Calculated properties

an isolated pair of neutral Na and Au atoms, lowest electronic state found, relative to the separate atoms; scalar-relativistic CCSD(T) (remark: not checked against measurements); interaction energy (1.1 Å apart): 69.27 eV; interaction energy (1.2 Å apart): 44.64 eV; interaction energy (1.4 Å apart): 18.04 eV; interaction energy (1.5 Å apart): 11.19 eV; interaction energy (1.6 Å apart): 6.638 eV; interaction energy (1.8 Å apart): 1.491 eV
an isolated pair of neutral K and Rb atoms, lowest electronic state found, relative to the separate atoms; scalar-relativistic ωB97M-V (remark: not checked against measurements); interaction energy (3.25 Å apart): -0.325 eV; interaction energy (3.5 Å apart): -0.491 eV
isolated system of one neutral neon atom and one neutral mercury atom, lowest electronic state found, relative to the separate atoms; scalar-relativistic ωB97M-V (remark: not checked against measurements); interaction energy (2 Å apart): 1.933 eV; interaction energy (2.2 Å apart): 0.946 eV; interaction energy (2.4 Å apart): 0.461 eV; interaction energy (2.6 Å apart): 0.219 eV; interaction energy (2.8 Å apart): 0.098 eV; interaction energy (3 Å apart): 0.039 eV
isolated system of one neutral potassium atom and one neutral thallium atom, lowest electronic state found, relative to the separate atoms; scalar-relativistic MP2 (remark: not checked against measurements; lacks spin-orbit coupling, which matters here); interaction energy (1.6 Å apart): 19.83 eV; interaction energy (1.8 Å apart): 10.16 eV; interaction energy (2 Å apart): 5.197 eV; interaction energy (2.2 Å apart): 2.587 eV; interaction energy (2.4 Å apart): 1.221 eV; interaction energy (2.6 Å apart): 0.535 eV
isolated system of one neutral boron atom and one neutral argon atom, lowest electronic state found, relative to the separate atoms; scalar-relativistic PBE0 (remark: not checked against measurements); interaction energy (2.2 Å apart): 0.426 eV; interaction energy (2.4 Å apart): 0.216 eV; interaction energy (2.6 Å apart): 0.101 eV; interaction energy (2.8 Å apart): 0.041 eV; interaction energy (3 Å apart): 0.012 eV
an isolated pair of neutral Ge and Nb atoms, lowest electronic state found, relative to the separate atoms; scalar-relativistic MP2 (remark: not checked against measurements); interaction energy (0.9 Å apart): 231.2 eV; interaction energy (1 Å apart): 148.6 eV; interaction energy (1.1 Å apart): 96.11 eV; interaction energy (1.2 Å apart): 61.98 eV; interaction energy (1.3 Å apart): 39.45 eV; interaction energy (1.4 Å apart): 24.59 eV
isolated system of one neutral oxygen atom and one neutral hafnium atom, lowest electronic state found, relative to the separate atoms; scalar-relativistic CCSD(T) (remark: not checked against measurements); interaction energy (0.2 Å apart): 9072.1 eV; interaction energy (0.25 Å apart): 5532.8 eV; interaction energy (0.3 Å apart): 3591.4 eV; interaction energy (0.35 Å apart): 2398.5 eV; interaction energy (0.4 Å apart): 1645.4 eV; interaction energy (0.45 Å apart): 1162.5 eV
an isolated pair of neutral C and Y atoms, lowest electronic state found, relative to the separate atoms; scalar-relativistic Hartree-Fock (remark: not checked against measurements); interaction energy (0.125 Å apart): 10897.7 eV; interaction energy (0.15 Å apart): 7861.3 eV; interaction energy (0.2 Å apart): 4576.0 eV; interaction energy (0.25 Å apart): 2973.4 eV; interaction energy (0.3 Å apart): 2006.7 eV; interaction energy (0.35 Å apart): 1378.9 eV
an isolated pair of neutral Li and Cd atoms, lowest electronic state found, relative to the separate atoms; scalar-relativistic Hartree-Fock (remark: not checked against measurements); interaction energy (0.35 Å apart): 850.9 eV; interaction energy (0.4 Å apart): 599.2 eV; interaction energy (0.45 Å apart): 434.3 eV; interaction energy (0.5 Å apart): 323.7 eV; interaction energy (0.6 Å apart): 193.0 eV; interaction energy (0.7 Å apart): 121.8 eV
isolated system of one neutral hydrogen atom and one neutral rhodium atom, lowest electronic state found, relative to the separate atoms; scalar-relativistic MP2 (remark: not checked against measurements); interaction energy (0.25 Å apart): 590.9 eV; interaction energy (0.3 Å apart): 406.3 eV; interaction energy (0.35 Å apart): 286.4 eV; interaction energy (0.4 Å apart): 204.1 eV; interaction energy (0.45 Å apart): 146.5 eV; interaction energy (0.5 Å apart): 105.9 eV
isolated system of one neutral potassium atom and one neutral rhenium atom, lowest electronic state found, relative to the separate atoms; scalar-relativistic LDA (remark: not checked against measurements; lacks spin-orbit coupling, which matters here); interaction energy (1.6 Å apart): 9.502 eV; interaction energy (1.8 Å apart): 3.585 eV; interaction energy (2 Å apart): 1.545 eV; interaction energy (2.2 Å apart): 0.407 eV; interaction energy (2.4 Å apart): -0.267 eV; interaction energy (2.6 Å apart): -0.644 eV
an isolated pair of neutral Zr and Sb atoms, lowest electronic state found, relative to the separate atoms; scalar-relativistic PBE0 (remark: not checked against measurements); interaction energy (1.4 Å apart): 50.10 eV; interaction energy (1.5 Å apart): 33.70 eV; interaction energy (1.6 Å apart): 22.67 eV; interaction energy (1.8 Å apart): 8.792 eV; interaction energy (2 Å apart): 1.854 eV; interaction energy (2.2 Å apart): -1.380 eV
isolated system of one neutral argon atom and one neutral palladium atom, lowest electronic state found, relative to the separate atoms; scalar-relativistic LDA (remark: not checked against measurements); interaction energy (1.2 Å apart): 44.72 eV; interaction energy (1.3 Å apart): 28.52 eV; interaction energy (1.4 Å apart): 17.90 eV; interaction energy (1.5 Å apart): 10.92 eV; interaction energy (1.6 Å apart): 6.377 eV; interaction energy (1.8 Å apart): 1.686 eV
isolated system of one neutral gallium atom and one neutral tungsten atom, lowest electronic state found, relative to the separate atoms; scalar-relativistic Hartree-Fock (remark: not checked against measurements); interaction energy (0.8 Å apart): 456.4 eV; interaction energy (0.9 Å apart): 277.9 eV
an isolated pair of neutral H and Re atoms, lowest electronic state found, relative to the separate atoms; scalar-relativistic LDA (remark: not checked against measurements; lacks spin-orbit coupling, which matters here); interaction energy (0.45 Å apart): 178.0 eV; interaction energy (0.5 Å apart): 130.6 eV; interaction energy (0.6 Å apart): 72.65 eV; interaction energy (0.7 Å apart): 41.54 eV; interaction energy (0.8 Å apart): 23.87 eV; interaction energy (0.9 Å apart): 13.32 eV
isolated system of one neutral fluorine atom and one neutral platinum atom, lowest electronic state found, relative to the separate atoms; scalar-relativistic LDA (remark: not checked against measurements); interaction energy (0.6 Å apart): 561.7 eV; interaction energy (0.7 Å apart): 314.4 eV
an isolated pair of neutral N and Kr atoms, lowest electronic state found, relative to the separate atoms; scalar-relativistic ωB97M-V (remark: not checked against measurements); interaction energy (0.9 Å apart): 74.80 eV; interaction energy (1 Å apart): 45.33 eV; interaction energy (1.1 Å apart): 27.69 eV; interaction energy (1.2 Å apart): 17.23 eV; interaction energy (1.3 Å apart): 11.04 eV; interaction energy (1.4 Å apart): 7.384 eV
isolated system of one neutral krypton atom and one neutral niobium atom, lowest electronic state found, relative to the separate atoms; scalar-relativistic Hartree-Fock (remark: not checked against measurements); interaction energy (0.7 Å apart): 726.9 eV; interaction energy (0.8 Å apart): 460.5 eV; interaction energy (0.9 Å apart): 302.0 eV; interaction energy (1 Å apart): 201.5 eV; interaction energy (1.1 Å apart): 137.0 eV; interaction energy (1.2 Å apart): 93.63 eV
isolated system of one neutral aluminum atom and one neutral rhodium atom, lowest electronic state found, relative to the separate atoms; scalar-relativistic MP2 (remark: not checked against measurements); interaction energy (0.2 Å apart): 10611.5 eV; interaction energy (0.25 Å apart): 6502.7 eV; interaction energy (0.3 Å apart): 4262.6 eV; interaction energy (0.35 Å apart): 2961.3 eV; interaction energy (0.4 Å apart): 2123.4 eV; interaction energy (0.45 Å apart): 1524.0 eV
isolated system of one neutral arsenic atom and one neutral tellurium atom, lowest electronic state found, relative to the separate atoms; scalar-relativistic PBE0 (remark: not checked against measurements); interaction energy (0.3 Å apart): 10202.8 eV; interaction energy (0.35 Å apart): 6912.0 eV; interaction energy (0.45 Å apart): 3428.0 eV; interaction energy (0.5 Å apart): 2473.6 eV; interaction energy (0.6 Å apart): 1395.0 eV; interaction energy (0.7 Å apart): 837.7 eV
isolated system of one neutral helium atom and one neutral lutetium atom, lowest electronic state found, relative to the separate atoms; scalar-relativistic LDA (remark: not checked against measurements); interaction energy (0.35 Å apart): 648.4 eV; interaction energy (0.4 Å apart): 457.2 eV; interaction energy (0.45 Å apart): 329.5 eV; interaction energy (0.5 Å apart): 241.3 eV; interaction energy (0.6 Å apart): 135.5 eV; interaction energy (0.7 Å apart): 80.89 eV
isolated system of one neutral cadmium atom and one neutral indium atom, lowest electronic state found, relative to the separate atoms; scalar-relativistic LDA (remark: not checked against measurements); interaction energy (2.4 Å apart): -0.153 eV; interaction energy (2.6 Å apart): -0.536 eV; interaction energy (2.8 Å apart): -0.637 eV
isolated system of one neutral argon atom and one neutral tantalum atom, lowest electronic state found, relative to the separate atoms; scalar-relativistic Hartree-Fock (remark: not checked against measurements; lacks spin-orbit coupling, which matters here); interaction energy (1 Å apart): 148.7 eV; interaction energy (1.1 Å apart): 99.43 eV; interaction energy (1.2 Å apart): 67.49 eV; interaction energy (1.3 Å apart): 46.47 eV; interaction energy (1.4 Å apart): 32.39 eV; interaction energy (1.5 Å apart): 22.72 eV
isolated system of one neutral indium atom and one neutral bismuth atom, lowest electronic state found, relative to the separate atoms; scalar-relativistic MP2 (remark: not checked against measurements; lacks spin-orbit coupling, which matters here); interaction energy (1.2 Å apart): 145.9 eV; interaction energy (1.3 Å apart): 93.76 eV; interaction energy (1.4 Å apart): 60.56 eV; interaction energy (1.5 Å apart): 39.19 eV; interaction energy (1.6 Å apart): 25.27 eV; interaction energy (1.8 Å apart): 10.05 eV